Task: estimate the LAK + Landauer transport result for P substituting for Ti at the (113) twin boundary in C54 TiSi2 (1.4 solute atoms per nm², with a the shortest axis and c the longest) (remark: the same calculation in r2SCAN missed its lab check on pure metals' clean boundaries; may not be converged).
Answer: increase in resistance-area product over the clean boundary 0.5 fΩ m², Sharvin-corrected specific resistance 2.16 fΩ m², mean electron reflectivity 56.6 % and area-normalised Landauer conductance, G/A 0.2622 ×10¹⁵ S/m²

Q: What does r2SCAN ΔSCF give for an O atom (of a hydroxyl; neighbours Ga at 1.86 Å (which has 4 O), Zn at 1.93 Å (4 O); H at 0.994 Å; 0.99 Å from the defect) at interstitial H (charge -1; as a hydroxyl; nearest metals Ga at 2.4 Å, Zn at 2.6 Å, In at 2.8 Å, In at 2.9 Å and Ga at 3.2 Å) in amorphous In-Ga-Zn oxide (In:Ga:Zn = 1:4:1) (remark: a learned potential made the glass; metals trap two of the electrons, and in HSE06 such forms are almost never as stable as charge +1; without the cell's charged background, about 0.2 eV higher per unit of positive charge)?
A: The core-electron binding energy shift ΔCEBE of O 1s from the O mean in the defect-free film is 0.80 eV.